At the vdW-DF2 level, a neutral Ca-on-Ru antisite in CaRu2O6 in P-31m (27-atom cell) (remark: doubtful: a missing or small moment may come from starting with too little spin, or none) shows a net spin magnetic moment per cell of 0.490 μB and a maximum site-projected spin moment of 0.138 μB.
At the r²SCAN+rVV10 level, Ba₃Mn₃Zn₃Se₈S in Cm (well-separated dopants) (remark: not the ground state) shows a net spin magnetic moment per cell of 30 μB and a maximum site-projected spin moment of 4.603 μB.
At the r²SCAN+D3(BJ) level, neutral titanium on the tin site (TiSn) (site 2 of 3) in TiSn₃S₂Se₆ in P3m1 (36-atom simulation cell) shows a net spin magnetic moment per cell of 0.061 μB and a maximum site-projected spin moment of 0.042 μB.
At the LDA level, a rhenium-for-niobium substitution (ReNb) in ilmenite-type lithium metaniobate in R3̄ (1 out of 8) shows a net spin magnetic moment per cell of 2 μB and a maximum site-projected spin moment of 1.188 μB.
At the LDA level, neutral vanadium on the strontium site in SrAlVO₅ in C2/c (32-atom simulation cell) shows a net spin magnetic moment per cell of 2.998 μB and a maximum site-projected spin moment of 2.427 μB.
At the SCAN+rVV10 level, a neutral oxygen-site vacancy (VO) (3-fold site) in calcium titanium trioxide (CaTiO₃) in Imma (40-atom simulation cell) (remark: doubtful: the moment doesn't fit the electron count, so bands are partly filled on this k-mesh) shows a net spin magnetic moment per cell of 1.556 μB and a maximum site-projected spin moment of 0.154 μB.
At the PBEsol level, Ti substituting for Ga (site 3 of 3) in Ga7AlAs8 in R3 (1 in 14) shows a net spin magnetic moment per cell of 0.926 μB and a maximum site-projected spin moment of 0.580 μB.
According to r²SCAN, a titanium-for-scandium substitution (TiSc) in RbScGeBr₆ in P312 (1 out of 6) has a net spin magnetic moment per cell of 1 μB and a maximum site-projected spin moment of 0.923 μB.
According to r²SCAN, a neutral interstitial hydrogen atom (Hᵢ) in HfTi₂GeO₈ in Pm (24-atom simulation cell) (remark: doubtful) has a net spin magnetic moment per cell of 1 μB and a maximum site-projected spin moment of 0.301 μB.
According to r²SCAN, a neutral magnesium-site vacancy (VMg) (next to 1 S and 3 Te) in Mg₂STe in R3m (64-atom simulation cell) has a net spin magnetic moment per cell of 2 μB and a maximum site-projected spin moment of 0.349 μB.
According to r²SCAN, neutral iron on the niobium site (FeNb) in FeNbF₆ in Fm3̄m (32-atom simulation cell) has a net spin magnetic moment per cell of 19 μB and a maximum site-projected spin moment of 4.045 μB.
At the BEEF-vdW level, a neutral scandium-site vacancy (VSc) (site 4 of 6) in YSc₆InN₈ in R3m (48-atom simulation cell) (remark: doubtful: the moment doesn't fit the electron count, so bands are partly filled on this k-mesh) shows a net spin magnetic moment per cell of 2.047 μB and a maximum site-projected spin moment of 0.270 μB.